DFT results

Formula  Method  Log10 of the forward rate constant in s⁻¹ (200 °C)  Log10 of the forward rate constant in s⁻¹ (300 °C)  Log10 of the forward rate constant in s⁻¹ (400 °C)  Log10 of the backward rate constant in s⁻¹ (300 °C, per site at unit coverages)
CH2CN* dissociation to CHCN* + H* on the RuAl(110) surface exposing both Al and Ru  harmonic transition-state theory on RPBE//rev-vdW-DF2  5.4  6.8  7.7  7.5